Calculated properties

ordered ZnSe₀.₂₅S₀.₇₅ in P-43m, substitutional bismuth on the zinc site, ordered phase of the alloy, optimal growth conditions for incorporation, chemical potentials of 0 eV (Bi) and -0.99 eV (Zn) relative to their elemental references by r2SCAN with HSE06 band edges (remark: not converged with the cell's size; not checked against measurements) → formation energy with Fermi level at valence band top (charge +2) 0.16 eV, formation energy with Fermi level at valence band top (charge +1) 0.14 eV, formation energy with Fermi level at valence band top (charge -1) 5.19 eV, formation energy with Fermi level at valence band top (charge -2) 8.57 eV, formation energy with Fermi level at valence band top (charge -3) 11.87 eV, formation energy with Fermi level in mid gap 1.66 eV
thermal ALD of TiSi2 on Si-terminated C49-TiSi2(021) (axes a < c < b) from Ti(CH3)2Cp2, then SiH2I2, doses: 10 Pa for 2 s then 100 Pa for 10 s, with 5 s purges by a mean-field microkinetic model on rev-vdW-DF2 (worse than guessing on published processes) (remark: this model missed its lab check; the model has no sink for the precursor's carbon, so any that stays limits growth; some by-products' volatility is assumed; no growth of TiSi2, with solid C favoured; that may be false, as this functional puts deposition too far uphill) → net Si growth per cycle (400 °C) 0.00 atoms/nm², net Ti growth per cycle (400 °C) 0.00 atoms/nm²